1. InGaZnO4 in the amorphous phase, O atom (bonded to 1 In and 2 Ga; 3.99 Å from the defect) at interstitial H (charge -1; as a hydroxyl; nearest metals Ga at 2.6 Å, Ga at 2.7 Å, In at 2.9 Å, Ga at 3.0 Å and Ga at 3.4 Å): r²SCAN (remark: such values missed their lab check; a learned potential made the glass; metals trap two of the electrons, and in HSE06 such forms are almost never as stable as charge +1; includes a lasting rearrangement of the glass) ¹⁷O QCC (C_Q) 5.00 MHz, asymmetry parameter η of the electric field gradient tensor 0.20
2. clean monoclinic ZrO2(-111) surface, C atom (bonded to 2 C and 2 Co) of intact adsorbed dicobalt hexacarbonyl tert-butylacetylene, surface coverage 0.75 nm⁻²: r2SCAN on r2SCAN+rVV10 geometries (remark: at best metastable, as a reacted form is lower) ground-state Bader charge of C -0.34 e
3. WC (space group P-6m2, #187), WC-type, uniaxial compression along [10-10], other stress components relaxed: r²SCAN (remark: past the first instability in r2SCAN) shortest W–C bond length at peak stress among bonds present in the unstrained crystal 2.09 Å, d_max(W–C) at peak stress over pairs that are neighbors at zero strain 2.23 Å
4. In2O3 in the amorphous phase, O atom (bonded to 4 In; 3.84 Å from the defect) at interstitial H (charge -1; as H on metal; nearest metals In at 1.8 Å, In at 2.0 Å, In at 2.9 Å, In at 3.1 Å and In at 3.1 Å): HSE06 on r2SCAN geometries (remark: such values missed their lab check; a learned potential made the glass; usually not the lowest form at this charge; includes a lasting rearrangement of the glass) ¹⁷O QCC (C_Q) 1.32 MHz